compound & space group & method & absorption cross section per particle volume (C$_{abs}$/V) for a small sphere immersed in water, 400 to 700 nm [μm²/μm³] & absorption cross section per particle volume (C$_{abs}$/V) for a small sphere immersed in water, 700 to 1350 nm [μm²/μm³] \\
\hline
SrYAu$_2$Ge$_2$ & P-3m1 & r2SCAN meta-GGA & 26 & 4.9 \\
SrNi$_2$Sn$_2$ & C2/m & r2SCAN meta-GGA & 24 & 7.1 \\
WMo$_4$ & C2/m & r2SCAN meta-GGA & 9.0 & 4.8 \\
YMg3Ag2 & P63/mmc & r2SCAN meta-GGA & 22 & 4.2 \\
Ir$_2$ZnSn$_2$ & Immm & r2SCAN meta-GGA & 18 & 7.0 \\
Ba$_2$PtInO$_6$ & Fm-3m & r2SCAN meta-GGA & 4.4 & 2.2 \\
YZrGa & I4/mmm & r2SCAN meta-GGA & 22 & 5.6 \\
BaPdInGa & R3m & r2SCAN meta-GGA & 27 & 6.4 \\
LaTc2Si2B & P4/mmm & r2SCAN meta-GGA & 15 & 4.9 \\
PrPd₂Al & Pnma, orthorhombic & r2SCAN meta-GGA & 17 & 5.5 \\
Y$_3$Zr$_4$ & P6$_3$/m & r2SCAN meta-GGA & 15 & 4.5 \\
MgAlC & R-3m & r2SCAN+rVV10 & 18 & 11 \\
CaLa$_3$Se$_4$ & Pm-3m & r2SCAN+rVV10 & 21 & 29 \\
Ba$_2$PdAgSb$_2$ & P-6m2 & r2SCAN+rVV10 & 18 & 9.0 \\
BaSc2S3 & P-3m1 & r2SCAN meta-GGA & 25 & 25 \\
CaLa$_3$Zn$_2$ & P4/mmm & r2SCAN meta-GGA & 23 & 4.3 \\
Hf3RhSi3 & Cmcm & r2SCAN meta-GGA & 15 & 5.1 \\
La3Rh2PdSn3 & P-62m & r2SCAN meta-GGA & 13 & 3.8 \\
spinel copper thiochromite & - & r2SCAN meta-GGA & 10 & 7.2 \\
YRh$_2$In & Fm-3m & r2SCAN meta-GGA & 18 & 5.4 \\
CrCoRu2 & P4/mmm & r2SCAN meta-GGA & 7.5 & 3.0 \\
Ca$_2$Cu$_3$Ga & P6$_3$/mmc & r2SCAN meta-GGA & 24 & 5.4 \\
ScHfPtZn & F-43m & r2SCAN meta-GGA & 20 & 7.4 \\
Ca$_2$MgAu$_7$ & P-4m2 & r2SCAN meta-GGA & 29 & 6.2 \\